B<sub>13</sub>C<sub>2</sub>(01-12) grown on hexagonal gallium nitride (11-20) by r2SCAN+rVV10 (remark: this method failed a lab check: work of separation) -> separation work 3.96 J m⁻²
hafnium(0001) contact on bismuth silicon oxide (110) by r2SCAN+rVV10 with HSE06 band edges (remark: this method failed a lab check: a barrier's change between two metals on one substrate) -> Φ<sub>Bp</sub> 1.85 eV